Relaxed structures from a DFT study of these cases:
- a 2-atom Mn cluster on bare WC(0001), ending in W
- a single Mn adatom on bare WC(0001), ending in W
- a 3-atom Mn cluster on bare WC(0001), ending in W
- a 4-atom Mn cluster on bare WC(0001), ending in W
- a 5-atom Mn cluster on bare WC(0001), ending in W
- a 6-atom Mn cluster on bare WC(0001), ending in W

They can include metastable forms and reference structures, such as a clean host or a free molecule. Learned potentials proposed many of the starting structures, and made any amorphous part.

A slab (C36Mn3W48, net moment 11.4 μB), relaxed in r2SCAN+rVV10 with the first 36 atoms held:
87
Lattice="10.0706 0 0 -5.0353 8.7213 0 0 0 27" pbc="T T F"
W 0 0 2
W 5.035 0 2
W 2.518 1.454 2
W 7.553 1.454 2
W 0 2.907 2
W 5.035 2.907 2
W -2.518 4.361 2
W 2.518 4.361 2
W 0 5.814 2
W 5.035 5.814 2
W -2.518 7.268 2
W 2.518 7.268 2
C 1.678 0 3.416
C 6.714 0 3.416
C -0.839 1.454 3.416
C 4.196 1.454 3.416
C 1.678 2.907 3.416
C 6.714 2.907 3.416
C -0.839 4.361 3.416
C 4.196 4.361 3.416
C -3.357 5.814 3.416
C 1.678 5.814 3.416
C -0.839 7.268 3.416
C 4.196 7.268 3.416
W 0 0 4.833
W 5.035 0 4.833
W 2.518 1.454 4.833
W 7.553 1.454 4.833
W 0 2.907 4.833
W 5.035 2.907 4.833
W -2.518 4.361 4.833
W 2.518 4.361 4.833
W 0 5.814 4.833
W 5.035 5.814 4.833
W -2.518 7.268 4.833
W 2.518 7.268 4.833
C 1.679 0.002 6.253
C 6.714 0 6.251
C -0.839 1.454 6.252
C 4.196 1.453 6.256
C 1.678 2.908 6.256
C 6.712 2.907 6.253
C -0.839 4.361 6.252
C 4.196 4.361 6.256
C -3.357 5.814 6.252
C 1.679 5.813 6.253
C -0.839 7.268 6.251
C 4.196 7.268 6.252
W 5.035 0.001 7.668
W 2.518 1.454 7.671
W 7.554 1.453 7.666
W 0.001 2.907 7.668
W 5.035 2.907 7.671
W -2.516 4.361 7.666
W 2.518 4.361 7.672
W -0.001 5.815 7.666
W 5.035 5.814 7.668
W -2.518 7.266 7.666
W 2.517 7.269 7.666
W 5.034 8.72 7.666
C 4.198 1.45 9.113
C 9.224 1.446 9.097
C 1.674 2.907 9.113
C 6.72 2.907 9.094
C -0.847 4.367 9.097
C 4.198 4.364 9.113
C -3.348 5.816 9.097
C 1.675 5.819 9.094
C -0.842 7.258 9.097
C 4.193 7.277 9.097
C -3.36 8.716 9.094
C 1.688 8.718 9.097
W 10.064 0.004 10.457
W 2.498 1.42 10.503
W 7.553 1.446 10.457
W -0.027 2.907 10.452
W 5.074 2.908 10.503
W -2.518 4.368 10.457
W 2.499 4.395 10.503
W -0.007 5.811 10.457
W 5.049 5.838 10.452
W -2.511 7.264 10.457
W 2.524 7.271 10.457
W 0.013 8.698 10.452
Mn 4.137 1.554 12.624
Mn 1.795 2.906 12.624
Mn 4.137 4.258 12.625

A slab (C36Mn3W48, net moment 10.9 μB), relaxed in RPBE with the first 36 atoms held:
87
Lattice="10.0706 0 0 -5.0353 8.7213 0 0 0 27" pbc="T T F"
W 0 0 2
W 5.035 0 2
W 2.518 1.454 2
W 7.553 1.454 2
W 0 2.907 2
W 5.035 2.907 2
W -2.518 4.361 2
W 2.518 4.361 2
W 0 5.814 2
W 5.035 5.814 2
W -2.518 7.268 2
W 2.518 7.268 2
C 1.678 0 3.416
C 6.714 0 3.416
C -0.839 1.454 3.416
C 4.196 1.454 3.416
C 1.678 2.907 3.416
C 6.714 2.907 3.416
C -0.839 4.361 3.416
C 4.196 4.361 3.416
C -3.357 5.814 3.416
C 1.678 5.814 3.416
C -0.839 7.268 3.416
C 4.196 7.268 3.416
W 0 0 4.833
W 5.035 0 4.833
W 2.518 1.454 4.833
W 7.553 1.454 4.833
W 0 2.907 4.833
W 5.035 2.907 4.833
W -2.518 4.361 4.833
W 2.518 4.361 4.833
W 0 5.814 4.833
W 5.035 5.814 4.833
W -2.518 7.268 4.833
W 2.518 7.268 4.833
C 1.68 0.002 6.272
C 6.713 0 6.271
C -0.839 1.454 6.271
C 4.197 1.453 6.275
C 1.678 2.907 6.275
C 6.711 2.907 6.272
C -0.839 4.36 6.271
C 4.197 4.362 6.275
C -3.357 5.815 6.271
C 1.68 5.812 6.272
C -0.839 7.268 6.271
C 4.196 7.268 6.271
W 0 -0.001 7.701
W 5.035 0.001 7.704
W 2.518 1.454 7.708
W 7.554 1.454 7.701
W 0.001 2.907 7.704
W 5.035 2.907 7.708
W -2.517 4.361 7.701
W 2.518 4.361 7.708
W 0 5.815 7.701
W 5.035 5.814 7.704
W -2.518 7.267 7.701
W 2.517 7.269 7.701
C 9.223 1.447 9.149
C 6.716 2.907 9.148
C -0.847 4.368 9.149
C -3.347 5.818 9.149
C 1.677 5.816 9.148
C -0.841 7.258 9.149
C 4.194 7.278 9.149
C -3.358 8.72 9.148
C 1.688 8.718 9.149
C 4.197 1.451 9.166
C 1.676 2.907 9.166
C 4.198 4.363 9.166
W 10.065 0.005 10.523
W 7.551 1.447 10.523
W -0.028 2.907 10.523
W -2.52 4.368 10.523
W -0.005 5.809 10.523
W 5.049 5.839 10.523
W -2.511 7.266 10.523
W 2.525 7.27 10.523
W 0.014 8.697 10.523
W 2.502 1.426 10.579
W 5.068 2.907 10.579
W 2.501 4.389 10.579
Mn 4.142 1.547 12.684
Mn 1.787 2.907 12.684
Mn 4.141 4.266 12.684

A slab (C36Mn3W48, net moment 9.9 μB), relaxed in PBEsol with the first 36 atoms held:
87
Lattice="10.0706 0 0 -5.0353 8.7213 0 0 0 27" pbc="T T F"
W 0 0 2
W 5.035 0 2
W 2.518 1.454 2
W 7.553 1.454 2
W 0 2.907 2
W 5.035 2.907 2
W -2.518 4.361 2
W 2.518 4.361 2
W 0 5.814 2
W 5.035 5.814 2
W -2.518 7.268 2
W 2.518 7.268 2
C 1.678 0 3.416
C 6.714 0 3.416
C -0.839 1.454 3.416
C 4.196 1.454 3.416
C 1.678 2.907 3.416
C 6.714 2.907 3.416
C -0.839 4.361 3.416
C 4.196 4.361 3.416
C -3.357 5.814 3.416
C 1.678 5.814 3.416
C -0.839 7.268 3.416
C 4.196 7.268 3.416
W 0 0 4.833
W 5.035 0 4.833
W 2.518 1.454 4.833
W 7.553 1.454 4.833
W 0 2.907 4.833
W 5.035 2.907 4.833
W -2.518 4.361 4.833
W 2.518 4.361 4.833
W 0 5.814 4.833
W 5.035 5.814 4.833
W -2.518 7.268 4.833
W 2.518 7.268 4.833
C 1.679 0.001 6.247
C 6.713 0 6.246
C -0.839 1.454 6.246
C 4.197 1.452 6.249
C 1.677 2.907 6.249
C 6.712 2.907 6.247
C -0.84 4.36 6.246
C 4.197 4.362 6.25
C -3.357 5.815 6.246
C 1.679 5.813 6.247
C -0.839 7.268 6.246
C 4.197 7.268 6.246
W 5.035 0 7.661
W 2.518 1.453 7.662
W 7.556 1.454 7.658
W 0 2.907 7.661
W 5.036 2.907 7.662
W -2.515 4.361 7.658
W 2.518 4.361 7.662
W -0.002 5.816 7.658
W 5.035 5.814 7.661
W -2.519 7.266 7.658
W 2.517 7.27 7.658
W 5.034 8.719 7.658
C 4.2 1.446 9.096
C 9.224 1.447 9.084
C 1.67 2.907 9.096
C 6.722 2.907 9.078
C -0.847 4.368 9.084
C 4.2 4.368 9.096
C -3.347 5.817 9.084
C 1.674 5.821 9.078
C -0.842 7.258 9.084
C 4.194 7.278 9.084
C -3.361 8.714 9.078
C 1.688 8.719 9.084
W -0.005 0.007 10.436
W 7.549 1.446 10.436
W -0.032 2.907 10.446
W -2.522 4.369 10.436
W -0.005 5.807 10.436
W 5.051 5.842 10.446
W -2.509 7.267 10.436
W 2.526 7.269 10.436
W 0.016 8.694 10.446
W 2.501 1.425 10.484
W 5.069 2.907 10.484
W 2.501 4.39 10.484
Mn 4.127 1.573 12.454
Mn 1.816 2.907 12.454
Mn 4.127 4.241 12.454

A slab (C36Mn4W48, net moment 16.3 μB), relaxed in r2SCAN+rVV10 with the first 36 atoms held:
88
Lattice="10.0706 0 0 -5.0353 8.7213 0 0 0 27" pbc="T T F"
W 0 0 2
W 5.035 0 2
W 2.518 1.454 2
W 7.553 1.454 2
W 0 2.907 2
W 5.035 2.907 2
W -2.518 4.361 2
W 2.518 4.361 2
W 0 5.814 2
W 5.035 5.814 2
W -2.518 7.268 2
W 2.518 7.268 2
C 1.678 0 3.416
C 6.714 0 3.416
C -0.839 1.454 3.416
C 4.196 1.454 3.416
C 1.678 2.907 3.416
C 6.714 2.907 3.416
C -0.839 4.361 3.416
C 4.196 4.361 3.416
C -3.357 5.814 3.416
C 1.678 5.814 3.416
C -0.839 7.268 3.416
C 4.196 7.268 3.416
W 0 0 4.833
W 5.035 0 4.833
W 2.518 1.454 4.833
W 7.553 1.454 4.833
W 0 2.907 4.833
W 5.035 2.907 4.833
W -2.518 4.361 4.833
W 2.518 4.361 4.833
W 0 5.814 4.833
W 5.035 5.814 4.833
W -2.518 7.268 4.833
W 2.518 7.268 4.833
C 1.677 0 6.251
C -0.839 1.454 6.252
C 4.197 1.454 6.252
C 1.68 2.909 6.253
C 6.713 2.907 6.252
C -0.838 4.362 6.251
C 4.196 4.36 6.255
C 1.68 5.815 6.256
C 6.711 5.814 6.253
C -0.839 7.268 6.252
C 4.195 7.268 6.256
C 1.68 8.719 6.256
W 5.036 0.001 7.669
W 2.516 1.452 7.666
W 7.552 1.454 7.669
W 0.001 2.906 7.664
W 5.033 2.912 7.673
W -2.516 4.361 7.666
W 2.518 4.362 7.674
W 0.004 5.814 7.67
W 5.034 5.815 7.673
W -2.517 7.267 7.665
W 2.518 7.268 7.679
W 5.034 8.718 7.67
C 1.678 0.001 9.1
C 6.71 0.006 9.118
C 4.188 1.449 9.093
C -0.831 1.462 9.088
C 1.675 2.9 9.091
C 6.719 2.911 9.093
C -0.841 4.359 9.1
C 4.199 4.353 9.119
C -3.352 5.813 9.091
C 1.675 5.81 9.117
C -0.854 7.264 9.087
C 4.199 7.267 9.117
W 0.007 0.036 10.461
W 2.517 1.453 10.454
W 7.582 1.485 10.468
W -0.002 2.915 10.453
W 5.052 2.875 10.465
W 2.505 4.321 10.501
W -2.517 4.361 10.453
W -0.035 5.826 10.462
W 5.076 5.805 10.501
W -2.523 7.272 10.453
W 2.509 7.284 10.518
W -0.042 8.71 10.466
Mn 6.727 0.007 12.594
Mn 4.162 4.42 12.619
Mn 1.808 5.773 12.663
Mn 4.173 7.133 12.664

A slab (C36Mn4W48, net moment 16.5 μB), relaxed in r2SCAN+rVV10 with the first 36 atoms held:
88
Lattice="10.0706 0 0 -5.0353 8.7213 0 0 0 27" pbc="T T F"
W 0 0 2
W 5.035 0 2
W 2.518 1.454 2
W 7.553 1.454 2
W 0 2.907 2
W 5.035 2.907 2
W -2.518 4.361 2
W 2.518 4.361 2
W 0 5.814 2
W 5.035 5.814 2
W -2.518 7.268 2
W 2.518 7.268 2
C 1.678 0 3.416
C 6.714 0 3.416
C -0.839 1.454 3.416
C 4.196 1.454 3.416
C 1.678 2.907 3.416
C 6.714 2.907 3.416
C -0.839 4.361 3.416
C 4.196 4.361 3.416
C -3.357 5.814 3.416
C 1.678 5.814 3.416
C -0.839 7.268 3.416
C 4.196 7.268 3.416
W 0 0 4.833
W 5.035 0 4.833
W 2.518 1.454 4.833
W 7.553 1.454 4.833
W 0 2.907 4.833
W 5.035 2.907 4.833
W -2.518 4.361 4.833
W 2.518 4.361 4.833
W 0 5.814 4.833
W 5.035 5.814 4.833
W -2.518 7.268 4.833
W 2.518 7.268 4.833
C 1.678 0 6.254
C 6.716 0 6.252
C -0.839 1.454 6.254
C 4.196 1.455 6.252
C 1.679 2.908 6.255
C 6.713 2.907 6.252
C -0.838 4.361 6.252
C 4.195 4.361 6.256
C -3.358 5.816 6.252
C 1.68 5.814 6.256
C -0.839 7.267 6.252
C 4.196 7.268 6.254
W 5.036 0.001 7.665
W 2.516 1.451 7.672
W 7.553 1.456 7.67
W -0.002 2.905 7.672
W 5.034 2.91 7.669
W -2.517 4.362 7.665
W 2.517 4.36 7.676
W 0.003 5.815 7.669
W 5.035 5.815 7.67
W -2.516 7.269 7.669
W 2.518 7.268 7.67
W 5.034 8.719 7.667
C 1.686 0 9.108
C 6.71 0.008 9.095
C 4.203 1.444 9.089
C -0.843 1.46 9.108
C 1.674 2.899 9.103
C 6.72 2.904 9.101
C -0.851 4.362 9.089
C 4.196 4.361 9.116
C -3.348 5.814 9.094
C 1.679 5.814 9.116
C -0.846 7.272 9.1
C 4.194 7.263 9.102
W 5.031 0.001 10.454
W 2.546 1.455 10.466
W 7.549 1.461 10.46
W -0.013 2.933 10.466
W 5.045 2.886 10.459
W 2.503 4.335 10.511
W -2.515 4.358 10.454
W -0.024 5.812 10.459
W 5.07 5.812 10.492
W -2.51 7.268 10.46
W 2.499 7.297 10.492
W 5.03 8.712 10.486
Mn 4.165 4.499 12.626
Mn 1.813 5.857 12.626
Mn 4.221 7.312 12.645
Mn 0.675 1.179 12.658

A slab (C36Mn4W48, net moment 16.1 μB), relaxed in r2SCAN+rVV10 with the first 36 atoms held:
88
Lattice="10.0706 0 0 -5.0353 8.7213 0 0 0 27" pbc="T T F"
W 0 0 2
W 5.035 0 2
W 2.518 1.454 2
W 7.553 1.454 2
W 0 2.907 2
W 5.035 2.907 2
W -2.518 4.361 2
W 2.518 4.361 2
W 0 5.814 2
W 5.035 5.814 2
W -2.518 7.268 2
W 2.518 7.268 2
C 1.678 0 3.416
C 6.714 0 3.416
C -0.839 1.454 3.416
C 4.196 1.454 3.416
C 1.678 2.907 3.416
C 6.714 2.907 3.416
C -0.839 4.361 3.416
C 4.196 4.361 3.416
C -3.357 5.814 3.416
C 1.678 5.814 3.416
C -0.839 7.268 3.416
C 4.196 7.268 3.416
W 0 0 4.833
W 5.035 0 4.833
W 2.518 1.454 4.833
W 7.553 1.454 4.833
W 0 2.907 4.833
W 5.035 2.907 4.833
W -2.518 4.361 4.833
W 2.518 4.361 4.833
W 0 5.814 4.833
W 5.035 5.814 4.833
W -2.518 7.268 4.833
W 2.518 7.268 4.833
C 1.678 0.001 6.251
C -0.839 1.454 6.252
C 4.197 1.454 6.253
C 1.68 2.909 6.253
C 6.713 2.906 6.253
C -0.84 4.362 6.251
C 4.197 4.36 6.257
C 1.679 5.815 6.256
C 6.711 5.814 6.253
C -0.84 7.268 6.252
C 4.196 7.268 6.256
C 1.68 8.719 6.258
W 5.036 0 7.668
W 2.518 1.453 7.665
W 7.553 1.454 7.668
W 0 2.908 7.662
W 5.034 2.91 7.673
W -2.517 4.361 7.665
W 2.518 4.362 7.672
W 0.001 5.813 7.667
W 5.034 5.815 7.672
W -2.518 7.268 7.662
W 2.518 7.268 7.676
W -5.035 8.719 7.667
C 1.681 0.003 9.098
C 6.709 0.009 9.119
C -0.825 1.464 9.084
C 4.191 1.452 9.096
C 1.675 2.901 9.09
C 6.718 2.911 9.095
C -0.843 4.36 9.097
C 4.2 4.355 9.12
C -3.35 5.814 9.09
C 1.675 5.814 9.115
C -0.855 7.262 9.084
C 4.199 7.271 9.115
W 0.009 0.04 10.456
W 2.518 1.454 10.454
W 7.593 1.486 10.47
W -0.001 2.917 10.452
W 5.051 2.88 10.469
W 2.502 4.322 10.499
W -2.518 4.362 10.454
W -0.038 5.827 10.456
W 5.075 5.809 10.498
W -2.525 7.274 10.452
W 2.508 7.283 10.516
W -0.046 8.701 10.467
Mn 6.686 0.081 12.566
Mn 4.149 4.44 12.624
Mn 1.794 5.804 12.657
Mn 4.148 7.16 12.657

A slab (C36Mn4W48, net moment 8.9 μB), relaxed in r2SCAN+rVV10 with the first 36 atoms held:
88
Lattice="10.0706 0 0 -5.0353 8.7213 0 0 0 27" pbc="T T F"
W 0 0 2
W 5.035 0 2
W 2.518 1.454 2
W 7.553 1.454 2
W 0 2.907 2
W 5.035 2.907 2
W -2.518 4.361 2
W 2.518 4.361 2
W 0 5.814 2
W 5.035 5.814 2
W -2.518 7.268 2
W 2.518 7.268 2
C 1.678 0 3.416
C 6.714 0 3.416
C -0.839 1.454 3.416
C 4.196 1.454 3.416
C 1.678 2.907 3.416
C 6.714 2.907 3.416
C -0.839 4.361 3.416
C 4.196 4.361 3.416
C -3.357 5.814 3.416
C 1.678 5.814 3.416
C -0.839 7.268 3.416
C 4.196 7.268 3.416
W 0 0 4.833
W 5.035 0 4.833
W 2.518 1.454 4.833
W 7.553 1.454 4.833
W 0 2.907 4.833
W 5.035 2.907 4.833
W -2.518 4.361 4.833
W 2.518 4.361 4.833
W 0 5.814 4.833
W 5.035 5.814 4.833
W -2.518 7.268 4.833
W 2.518 7.268 4.833
C 1.677 0 6.251
C -0.839 1.453 6.251
C 4.196 1.454 6.251
C 1.68 2.91 6.252
C 6.713 2.908 6.251
C -0.839 4.361 6.251
C 4.196 4.36 6.256
C 1.678 5.814 6.256
C 6.71 5.814 6.252
C -0.839 7.268 6.251
C 4.196 7.268 6.256
C 1.68 8.719 6.252
W 5.035 0.001 7.665
W 2.518 1.453 7.665
W 7.553 1.455 7.665
W -0.001 2.907 7.665
W 5.034 2.909 7.67
W -2.517 4.361 7.665
W 2.518 4.361 7.674
W 0.002 5.814 7.67
W 5.035 5.814 7.674
W -2.517 7.268 7.665
W 2.518 7.268 7.674
W 5.034 8.719 7.67
C 1.691 0.003 9.095
C 6.712 0.005 9.091
C 4.193 1.442 9.095
C -0.843 1.466 9.095
C 1.676 2.903 9.091
C 6.726 2.904 9.095
C -0.848 4.352 9.095
C 4.197 4.36 9.119
C -3.352 5.815 9.091
C 1.678 5.815 9.119
C -0.848 7.277 9.095
C 4.197 7.269 9.119
W 0.017 0.03 10.454
W 2.526 1.453 10.454
W 7.561 1.455 10.455
W -0.005 2.914 10.454
W 5.053 2.878 10.454
W 2.497 4.325 10.504
W 7.55 4.353 10.455
W -0.034 5.815 10.454
W 5.076 5.814 10.504
W -2.521 7.276 10.455
W 2.497 7.303 10.504
W -0.005 8.715 10.455
Mn 4.181 4.391 12.647
Mn 1.71 5.816 12.647
Mn 4.179 7.241 12.646
Mn 3.357 5.822 14.71

A slab (C36Mn4W48, net moment 15.1 μB), relaxed in RPBE with the first 36 atoms held:
88
Lattice="10.0706 0 0 -5.0353 8.7213 0 0 0 27" pbc="T T F"
W 0 0 2
W 5.035 0 2
W 2.518 1.454 2
W 7.553 1.454 2
W 0 2.907 2
W 5.035 2.907 2
W -2.518 4.361 2
W 2.518 4.361 2
W 0 5.814 2
W 5.035 5.814 2
W -2.518 7.268 2
W 2.518 7.268 2
C 1.678 0 3.416
C 6.714 0 3.416
C -0.839 1.454 3.416
C 4.196 1.454 3.416
C 1.678 2.907 3.416
C 6.714 2.907 3.416
C -0.839 4.361 3.416
C 4.196 4.361 3.416
C -3.357 5.814 3.416
C 1.678 5.814 3.416
C -0.839 7.268 3.416
C 4.196 7.268 3.416
W 0 0 4.833
W 5.035 0 4.833
W 2.518 1.454 4.833
W 7.553 1.454 4.833
W 0 2.907 4.833
W 5.035 2.907 4.833
W -2.518 4.361 4.833
W 2.518 4.361 4.833
W 0 5.814 4.833
W 5.035 5.814 4.833
W -2.518 7.268 4.833
W 2.518 7.268 4.833
C 1.678 0.001 6.269
C -0.839 1.454 6.27
C 4.197 1.454 6.271
C 1.68 2.909 6.271
C 6.713 2.906 6.271
C -0.839 4.361 6.269
C 4.197 4.359 6.274
C 1.679 5.815 6.273
C 6.711 5.814 6.271
C -0.84 7.268 6.27
C 4.195 7.268 6.273
C 1.68 8.72 6.275
W 5.035 0 7.703
W 2.518 1.453 7.699
W 7.553 1.454 7.703
W 0 2.906 7.698
W 5.034 2.91 7.708
W -2.517 4.36 7.699
W 2.518 4.362 7.707
W 0.002 5.813 7.703
W 5.034 5.815 7.707
W -2.517 7.267 7.698
W 2.517 7.269 7.712
W -5.035 8.72 7.703
C 1.681 0.003 9.148
C 4.191 1.449 9.145
C -0.831 1.462 9.138
C 1.677 2.904 9.142
C 6.72 2.909 9.145
C -0.843 4.36 9.148
C -3.353 5.813 9.142
C -0.85 7.265 9.138
C 6.711 0.005 9.168
C 4.2 4.353 9.171
C 1.673 5.814 9.162
C 4.199 7.272 9.162
W 0.012 0.033 10.527
W 2.521 1.453 10.518
W 7.581 1.481 10.545
W -0.002 2.915 10.516
W 5.052 2.878 10.54
W 7.552 4.357 10.518
W -0.035 5.82 10.527
W -2.524 7.273 10.516
W -0.038 8.71 10.545
W 2.499 4.332 10.566
W 5.069 5.816 10.566
W 2.511 7.279 10.591
Mn 6.7 0.036 12.606
Mn 4.155 4.43 12.654
Mn 1.786 5.809 12.723
Mn 4.147 7.17 12.723

A slab (C36Mn4W48, net moment 13.7 μB), relaxed in PBEsol with the first 36 atoms held:
88
Lattice="10.0706 0 0 -5.0353 8.7213 0 0 0 27" pbc="T T F"
W 0 0 2
W 5.035 0 2
W 2.518 1.454 2
W 7.553 1.454 2
W 0 2.907 2
W 5.035 2.907 2
W -2.518 4.361 2
W 2.518 4.361 2
W 0 5.814 2
W 5.035 5.814 2
W -2.518 7.268 2
W 2.518 7.268 2
C 1.678 0 3.416
C 6.714 0 3.416
C -0.839 1.454 3.416
C 4.196 1.454 3.416
C 1.678 2.907 3.416
C 6.714 2.907 3.416
C -0.839 4.361 3.416
C 4.196 4.361 3.416
C -3.357 5.814 3.416
C 1.678 5.814 3.416
C -0.839 7.268 3.416
C 4.196 7.268 3.416
W 0 0 4.833
W 5.035 0 4.833
W 2.518 1.454 4.833
W 7.553 1.454 4.833
W 0 2.907 4.833
W 5.035 2.907 4.833
W -2.518 4.361 4.833
W 2.518 4.361 4.833
W 0 5.814 4.833
W 5.035 5.814 4.833
W -2.518 7.268 4.833
W 2.518 7.268 4.833
C 1.679 0 6.245
C 6.714 0 6.249
C -0.839 1.454 6.245
C 4.196 1.454 6.245
C 1.679 2.908 6.246
C 6.713 2.907 6.245
C -0.84 4.36 6.245
C 4.197 4.359 6.248
C 1.677 5.814 6.247
C 6.712 5.814 6.246
C -0.84 7.268 6.245
C 4.197 7.27 6.247
W 5.034 0.002 7.66
W 2.517 1.452 7.658
W 7.552 1.455 7.661
W -0.001 2.904 7.658
W 5.034 2.91 7.664
W -2.516 4.36 7.658
W 2.517 4.36 7.66
W 0 5.812 7.661
W 5.036 5.815 7.66
W -2.515 7.267 7.658
W 2.516 7.27 7.661
W -5.033 8.72 7.661
C 1.683 0.001 9.086
C 6.709 0.009 9.095
C -0.834 1.458 9.078
C 4.189 1.452 9.078
C 1.675 2.9 9.075
C 6.719 2.912 9.078
C -0.842 4.357 9.086
C 4.201 4.352 9.1
C -3.349 5.813 9.075
C 1.665 5.809 9.085
C -0.846 7.266 9.078
C 4.207 7.277 9.085
W 0.018 0.023 10.45
W 2.523 1.453 10.434
W -0.003 2.915 10.434
W 7.551 4.356 10.434
W -0.029 5.81 10.45
W -2.523 7.274 10.434
W 7.573 1.482 10.465
W 5.052 2.878 10.456
W 2.5 4.335 10.473
W 5.066 5.816 10.473
W 2.513 7.276 10.477
W -0.034 8.718 10.465
Mn 4.143 4.453 12.444
Mn 1.716 8.656 12.357
Mn 1.815 5.816 12.522
Mn 4.127 7.15 12.522

A slab (C36Mn4W48, net moment 6.7 μB), relaxed in RPBE with the first 36 atoms held:
88
Lattice="10.0706 0 0 -5.0353 8.7213 0 0 0 27" pbc="T T F"
W 0 0 2
W 5.035 0 2
W 2.518 1.454 2
W 7.553 1.454 2
W 0 2.907 2
W 5.035 2.907 2
W -2.518 4.361 2
W 2.518 4.361 2
W 0 5.814 2
W 5.035 5.814 2
W -2.518 7.268 2
W 2.518 7.268 2
C 1.678 0 3.416
C 6.714 0 3.416
C -0.839 1.454 3.416
C 4.196 1.454 3.416
C 1.678 2.907 3.416
C 6.714 2.907 3.416
C -0.839 4.361 3.416
C 4.196 4.361 3.416
C -3.357 5.814 3.416
C 1.678 5.814 3.416
C -0.839 7.268 3.416
C 4.196 7.268 3.416
W 0 0 4.833
W 5.035 0 4.833
W 2.518 1.454 4.833
W 7.553 1.454 4.833
W 0 2.907 4.833
W 5.035 2.907 4.833
W -2.518 4.361 4.833
W 2.518 4.361 4.833
W 0 5.814 4.833
W 5.035 5.814 4.833
W -2.518 7.268 4.833
W 2.518 7.268 4.833
C 1.678 0 6.27
C -0.84 1.453 6.27
C 4.196 1.454 6.27
C 1.679 2.909 6.271
C 6.713 2.908 6.27
C -0.839 4.361 6.27
C 4.197 4.359 6.273
C 1.677 5.814 6.272
C 6.712 5.814 6.271
C -0.839 7.268 6.27
C 4.197 7.269 6.273
C 1.679 8.72 6.27
W 5.034 0.002 7.701
W 2.517 1.452 7.701
W 7.552 1.455 7.701
W -0.001 2.906 7.701
W 5.034 2.909 7.705
W -2.516 4.361 7.701
W 2.517 4.36 7.705
W 0.002 5.814 7.705
W 5.036 5.814 7.705
W -2.516 7.268 7.701
W 2.517 7.268 7.705
W 5.034 8.72 7.705
C 1.687 0.002 9.15
C 6.71 0.006 9.143
C 4.193 1.446 9.15
C -0.842 1.462 9.15
C 1.675 2.901 9.143
C 6.722 2.906 9.15
C -0.845 4.354 9.15
C -3.35 5.814 9.143
C -0.845 7.275 9.15
C 4.197 4.359 9.164
C 1.677 5.814 9.164
C 4.197 7.269 9.164
W 0.011 0.02 10.531
W 2.524 1.45 10.523
W 7.559 1.457 10.523
W -0.006 2.911 10.523
W 5.047 2.887 10.531
W 7.553 4.354 10.523
W -0.023 5.814 10.531
W -2.518 7.275 10.523
W -0.006 8.718 10.523
W 2.5 4.33 10.564
W 5.071 5.814 10.564
W 2.5 7.299 10.564
Mn 4.132 4.471 12.69
Mn 1.806 5.814 12.69
Mn 4.132 7.157 12.69
Mn 3.356 5.813 14.783

A slab (C36Mn4W48, net moment 5 μB), relaxed in PBEsol with the first 36 atoms held:
88
Lattice="10.0706 0 0 -5.0353 8.7213 0 0 0 27" pbc="T T F"
W 0 0 2
W 5.035 0 2
W 2.518 1.454 2
W 7.553 1.454 2
W 0 2.907 2
W 5.035 2.907 2
W -2.518 4.361 2
W 2.518 4.361 2
W 0 5.814 2
W 5.035 5.814 2
W -2.518 7.268 2
W 2.518 7.268 2
C 1.678 0 3.416
C 6.714 0 3.416
C -0.839 1.454 3.416
C 4.196 1.454 3.416
C 1.678 2.907 3.416
C 6.714 2.907 3.416
C -0.839 4.361 3.416
C 4.196 4.361 3.416
C -3.357 5.814 3.416
C 1.678 5.814 3.416
C -0.839 7.268 3.416
C 4.196 7.268 3.416
W 0 0 4.833
W 5.035 0 4.833
W 2.518 1.454 4.833
W 7.553 1.454 4.833
W 0 2.907 4.833
W 5.035 2.907 4.833
W -2.518 4.361 4.833
W 2.518 4.361 4.833
W 0 5.814 4.833
W 5.035 5.814 4.833
W -2.518 7.268 4.833
W 2.518 7.268 4.833
C 1.678 0 6.246
C 6.714 0 6.246
C -0.839 1.454 6.246
C 4.196 1.454 6.246
C 1.679 2.908 6.246
C 6.713 2.907 6.246
C -0.839 4.361 6.246
C 4.197 4.359 6.247
C -3.357 5.814 6.246
C 1.676 5.814 6.247
C -0.839 7.268 6.246
C 4.197 7.27 6.247
W 5.034 0.004 7.66
W 2.515 1.451 7.66
W 7.551 1.457 7.66
W -0.001 2.904 7.66
W 5.035 2.908 7.662
W -2.514 4.361 7.66
W 2.517 4.359 7.659
W 0.001 5.814 7.662
W 5.037 5.814 7.659
W -2.514 7.267 7.66
W 2.517 7.27 7.659
W 5.035 8.72 7.662
C 1.688 0.002 9.086
C 6.708 0.009 9.078
C 4.192 1.444 9.086
C -0.843 1.463 9.086
C 1.673 2.898 9.078
C 6.724 2.906 9.086
C -0.846 4.353 9.086
C 4.2 4.354 9.088
C -3.346 5.814 9.078
C 1.671 5.814 9.088
C -0.846 7.276 9.086
C 4.2 7.274 9.088
W 0.011 0.019 10.449
W 2.529 1.451 10.441
W 7.564 1.456 10.44
W -0.008 2.916 10.441
W 5.046 2.889 10.449
W 7.55 4.35 10.441
W -0.021 5.814 10.449
W -2.521 7.279 10.44
W -0.008 8.713 10.441
W 2.503 4.336 10.47
W 5.064 5.814 10.47
W 2.503 7.293 10.47
Mn 4.115 4.502 12.457
Mn 1.841 5.814 12.457
Mn 4.115 7.127 12.457
Mn 3.357 5.813 14.351
